Calculated properties

Q: What does PBE0-D3(BJ) give for gaseous Ti(GeH3)(NMe2)3?
A: The Ti-Ge bond distance, center to ligand is 2.624 Å, the Ti-N bond distance, center to ligand is 1.875 Å, the q(Ti) of the central atom, IAO is 1.19 e and the Bader charge of the central Ti atom is 1.95 e.